| Compound | Symmetry | System | Theory | Remark | Result |
|---|---|---|---|---|---|
| clean α-Al2O3(0001) | - | F atom (bonded to C; F-C 1.33 Å; one of 3 alike) of intact adsorbed hexafluorobutadiene, coverage 0.73 × 10¹⁴ cm⁻² | HSE06 ΔSCF on r2SCAN+rVV10 geometries | not checked against measurements | F 1s BE shift from the 3-atom average of F bonded to C in gas-phase C4F6 -2.20 eV |
| CoAl | Pm-3m | tensile loading in the [110] direction, uniaxial stress state | r2SCAN | this method missed its lab check; run without spin, though a magnetic state lies lower at the highest stress; in r2SCAN an instability sets in before the peak | ideal strength in tension (first peak of the true stress vs. strain curve) 40.3 GPa; ideal strength normalized by Young's modulus 0.114 |
| monoclinic HfO2 | - | missing O atom next to substitutional Nb on the Hf site (VO–NbHf), charge -1, spin 1, on the O site with 4 Hf at a mean 2.20 Å, about C1 symmetry, nucleus: O with 3 Hf at 2.04 to 2.13 Å, 3.52 Å from the atom with the most spin | r2SCAN on HSE06 geometries | in a test radical the isotropic part was over 25% off the all-electron value | isotropic hyperfine interaction with the oxygen-17 nucleus -4.43 MHz; anisotropic ¹⁷O hyperfine coupling constant b (A∥ = a + 2b) -1.64 MHz |
| zinc-blende GaAs | F-43m | Be on Ga's site next to O on As's site, charge -1, spin 1/2, about Cs symmetry, nucleus: As with 4 Ga at 2.44 to 2.46 Å, 2.46 Å from the atom with the most spin, mean of 2 alike | HSE06 | this charge is never the stable one | ⁷⁵As NQCC 20.4 MHz; EFG asymmetry parameter η 0.32; site spin magnetisation (Voronoi-cell integration) 0.051 electrons; PAW-sphere s spin population of the atom 0.004 electrons; integrated p spin density inside the atomic PAW sphere 0.018 electrons; d-projected spin magnetization within the atom's PAW sphere 0.002 electrons |
| wurtzite AlN | P63mc | substitutional Hf on the Al site next to substitutional Hf on the Al site (HfAl–HfAl), charge -1, spin 1/2, about Cs symmetry, nucleus: Al with 4 N at 1.77 to 1.90 Å, 3.32 Å from the atom with the most spin | HSE06 | the isotropic part lacks core polarization | smallest-magnitude principal value of the ²⁷Al hyperfine tensor 37.2 MHz; intermediate-magnitude principal value of the ²⁷Al hyperfine tensor 37.4 MHz; largest-magnitude principal value of the ²⁷Al hyperfine tensor 44.8 MHz |
| a-SiO2 with 4.1 surface OH sites per nm² | - | etch step (*O)2SiF2 + Cl2(g) → (*O)SiClF2 + *OCl (Cl2 breaking the Si-O back bond; once the site has reacted with 1 HF), Si center, neighbors before reaction F (1.57 Å), F (1.58 Å), O (1.60 Å) and O (1.61 Å), scission of the 1.60 Å bond, 1.45 nm² cell | HSE06-D3(BJ)//r2SCAN+rVV10 | one patch of a glass that a learned potential made; one site of one small amorphous model; the surface is metastable, as it has a lower form | computed initial thin-slab band gap including surface states 7.42 eV; HOMO level of the slab before the etch step (E_vac = 0) -8.96 eV; lowest unoccupied level of the slab relative to the vacuum level before reaction -1.54 eV; computed post-reaction thin-slab bandgap (products adsorbed, surface states included) 5.58 eV |
| reaction Rh(acac)3* → Rh(CH3C(O)CHC(CH2)O)(acac)2* + H* on Rh(111) precovered with 3.2 C2H5 per nm² | - | 1.57 nm² cell, acac: acetylacetonate | harmonic transition-state theory on RPBE//rev-vdW-DF2 | may be too fast, as any rise to the separated fragments isn't counted; the reactant is unbound in this method, so this means little | log10 of the rate constant of the forward reaction in s⁻¹ at 200 °C 7.6; log10 of the rate constant of the forward reaction in s⁻¹ at 300 °C 8.6; log10 of the rate constant of the forward reaction in s⁻¹ at 400 °C 9.3 |
| Ru(0001) without adsorbates | - | one impact of a neutral 25 eV Ar atom, at normal incidence, aiming point 0.1 Å from the highest Ru atom, line of incidence 0.10 Å from surface Ru and 1.48 Å from Ru at a depth of 2.0 Å, substrate at 0 K, depths relative to the highest substrate atom, positive into the substrate | r2SCAN molecular dynamics | one trajectory, not a mean | net potential-energy increase ΔE_p after 583.9 fs 5.79 eV |
| TiN(100) with O on N sites, 2.8 per nm², starting from the bare surface | - | recoil ejection of TiO2 from the surface, one trajectory at a recoil energy of 16.18 eV, collective outward-normal kick to TiO2 including bridging ligands, 3 Ti-N and 8 O-Ti surface bonds, Ti 0.22 Å below the highest atom, 0.71 nm² cell, 0 K | r2SCAN molecular dynamics | - | TiO2 height at 8.63 fs relative to its initial position 0.530 Å; TiO2 height at 17.86 fs relative to its initial position 1.05 Å; TiO2 height at 27.6 fs relative to its initial position 1.54 Å; TiO2 height at 40.03 fs relative to its initial position 2.07 Å; TiO2 height at 53.67 fs relative to its initial position 2.56 Å; TiO2 height at 69.93 fs relative to its initial position 3.06 Å |
| Ge | Fd-3m | titanium interstitial at the 90° Shockley partial, Burgers vector 1/6⟨112⟩, line along ⟨110⟩, glide plane (111), core structure: glide set, with the double-period reconstruction, one defect per 16.1 Å of line | r2SCAN | this method missed its lab check in Si | defect–dislocation binding energy at midgap E_F, q = 0 at the core and q = +1 in the bulk, positive for attraction 0.96 eV |
| Ti5Si3 | P63/mcm | single additional Au atom, Si-site kick-out, with the displaced Si kept in the cell | r2SCAN | - | magnetic moment on the Au atom 0 Bohr magnetons; trace of the relaxation volume tensor 18.6 Å³; minimum Au-Ti distance 2.68 Å; minimum Au-Si distance 2.96 Å |
| zinc blende SiC | - | substitutional B on the Si site next to substitutional B on the C site (BSi–BC), 3C polytype, charge +1, spin 1/2, about Cs symmetry, nucleus: C with 4 Si at 1.88 to 1.89 Å, 6.16 Å from the atom with the most spin, mean of 2 alike | DD-PBE0 on HSE06 geometries | probably depends on the cell's size | isotropic HFCC for ¹³C 2.26 MHz; dipolar part of the ¹³C hyperfine interaction, (A∥ − A_iso)/2 2.40 MHz; site spin magnetisation (Voronoi-cell integration) 0.021 electrons |
| solid Cr(py)(CO)3 | - | P21/c phase, molecular solid, 4 formula units in each primitive cell | PBE0-D4//rev-vdW-DF2 | the same calculation in rev-vdW-DF2 missed its lab check on differences between like compounds; melting and decomposition are ignored; this method overstates metal-organics' vapor pressures, on average over tenfold | base-10 logarithm of the vapor pressure in Pa at 25 °C -0.4; base-10 logarithm of the vapor pressure in Pa at 75 °C 2.0; base-10 logarithm of the vapor pressure in Pa at 125 °C 3.7; sublimation point at 1 Torr 352 K |
| non-crystalline In–Ga–Zn oxide with [In]:[Ga]:[Zn] = 3:2:1 | - | O atom (bonded to 2 In and 1 Ga; 3.62 Å from the defect) at an O vacancy holding two H (charge 0; as two H on metals; the missing O was bonded to 2 In, 1 Ga and 1 Zn; nearest metals Zn at 1.7 Å, Ga at 2.0 Å, In at 2.8 Å, In at 2.8 Å and In at 3.2 Å) | r2SCAN | such values missed their lab check; a learned potential made the glass; includes a lasting rearrangement of the glass | NQCC C_Q for ¹⁷O 5.25 MHz; EFG asymmetry parameter η 0.54 |
| amorphous In-Zn mixed oxide with a molar In-to-Zn ratio of 1:2 | - | O atom (bonded to 4 Zn at 1.93 to 1.98 Å), no defects, quench #3 | r2SCAN | such values missed their lab check; a learned potential made the glass | NQCC C_Q for ¹⁷O -2.43 MHz; EFG asymmetry parameter η 0.65 |
| wurtzite ZnO | P63mc | substitutional S on the O site next to substitutional N on the O site (SO–NO), charge 0, spin 1/2, about Cs symmetry, nucleus: O with 4 Zn at 1.96 to 1.98 Å, 6.26 Å from the atom with the most spin, mean of 2 alike | DD-PBE0 on HSE06 geometries | - | isotropic hyperfine interaction with the oxygen-17 nucleus -2.08 MHz; anisotropic ¹⁷O hyperfine coupling constant b (A∥ = a + 2b) -1.19 MHz; quadrupolar coupling constant χ of oxygen-17 -0.72 MHz; site spin magnetisation (Voronoi-cell integration) 0.007 electrons |
| C | Fd-3m | Se on C's site, charge -1, spin 1/2, about Cs symmetry, nucleus: C with 4 C at 1.51 to 1.55 Å, 3.78 Å from the atom with the most spin, mean of 2 alike | r2SCAN on HSE06 geometries | this charge is never the stable one; probably depends on the cell's size | site spin magnetisation (Voronoi-cell integration) 0.012 electrons |
| ZnSe (F-43m) at 6.25% P occupancy of the Se site (1.4×10²¹ P atoms per cm³) | - | periodic charge-neutral doping, pristine r2SCAN lattice constants, SOC not included | HSE06 on r2SCAN geometries | this method missed its lab check | energy upshift ΔE of the fundamental absorption edge 0.323 eV; hole Drude effective mass 0.669 m0; bare plasma energy 1.68 eV |
| a single Mo adatom on monolayer h-BN under 3% of biaxial tension | - | - | rev-vdW-DF2 | the same calculation in r2SCAN+rVV10 missed its lab check on metal adatoms | adatom binding energy relative to the free atom (negative = bound) -0.283 eV |
| interstitial H in amorphous Ga-Zn oxide (Ga:Zn = 1:1) | - | 162-atom sample no. 7 | HISS + transition-state theory with r2SCAN prefactors | a learned potential made the glass; the activation energy is too high, to judge by measurements | log D (base 10, D in cm²/s) for the +1 charge state at 100 °C -18.0; log D (base 10, D in cm²/s) for the +1 charge state at 200 °C -14.6; log D (base 10, D in cm²/s) for the +1 charge state at 300 °C -12.4; log D (base 10, D in cm²/s) for the +1 charge state at 400 °C -10.9 |
| Co | P63/mmc | step edge parallel to [-12-10] between (10-10) terraces, vicinal surface: (40-41), unreconstructed, step height: one layer, terrace width: 15.8 Å, terrace termination: short d_12, edge termination: 2nd lowest PBEsol energy, min. CN: 6 (Co) | RPBE on rescaled PBEsol geometries | the same calculation in r2SCAN+rVV10 missed its lab check | step energy per repeat unit along the edge 547 meV; E_step per unit length 217.5 meV/Å |
| SiH2Cl2* → SiH2Cl* + Cl*, Co/Si-terminated CoSi(100), 3.2 Me-amd nm⁻² precoverage | - | 1.56 nm² cell, Me-amd: N,N'-dimethylacetamidinate | rev-vdW-DF2 | this method missed its lab check on clean surfaces' barriers; the layer has a lower arrangement that the search missed; it binds differently on the clean surface; the clean surface's cell may differ in width | transition-state energy relative to that on the clean surface, both referenced to the gas phase 1.17 eV |
| single adatom of Cu on Ta(110) with one quarter of its top-layer sites taken by Mg | - | - | transition-state theory on r2SCAN+rVV10 | not checked against measurements; the added element's arrangement is assumed; the prefactor is assumed, and may be tenfold off | surface exchange rate per path for the adatom at 25 °C 2.8e-05 s⁻¹; surface exchange rate per path for the adatom at 100 °C 0.072 s⁻¹; surface exchange rate per path for the adatom at 250 °C 560 s⁻¹; surface exchange rate per path for the adatom at 400 °C 81000 s⁻¹ |
| (22-43)[1-100] STGB in hcp Zr | - | - | PBEsol | the same calculation in r2SCAN missed its lab check; may depend on the cell's size; the boundary is a wide layer | grain boundary formation energy 0.550 J/m^2 |